When a Ga atom occupying an Al lattice site adjacent to a Ge atom occupying an Al lattice site in w-AlN (charge 0, spin 1/2, about Cs symmetry, nucleus: N with 4 Al at 1.88 to 1.89 Å, 4.8 Å from the atom with the most spin) is calculated with r2SCAN on HSE06 geometries (remark: this charge is never the stable one), the quadrupolar coupling constant C<sub>Q</sub> for nitrogen-14 is -0.15 MHz and the net spin within the atom's Voronoi cell is 0.011 electrons.

We ran r2SCAN on HSE06 geometries on N on B's site in BN (F-43m) (charge -1, spin 1/2, about Cs symmetry, nucleus: N with 4 B at 1.54 to 1.57 Å, 2.38 Å from the atom with the most spin, mean of 2 alike) and found that its quadrupolar coupling constant C<sub>Q</sub> for nitrogen-14 is -0.39 MHz and its net spin within the atom's Voronoi cell is 0.019 electrons.

We ran PBEsol on HSE06 geometries on a Be atom occupying a Ga lattice site adjacent to a P atom occupying a N lattice site in wurtzite GaN (P6<sub>3</sub>mc) (charge 0, spin 1/2, about Cs symmetry, nucleus: N with 1 Be at 1.74 Å and 3 Ga at 1.94 to 1.97 Å, 3.02 Å from the atom with the most spin) (remark: the sign means little, as η is near 1) and found that its quadrupolar coupling constant C<sub>Q</sub> for nitrogen-14 is -0.91 MHz.